First-principles data

rhombohedral SnP2Se6 (R3, no. 146) was studied in DFT-HSE06, where its calculated band gap E_g equals 1.19 eV.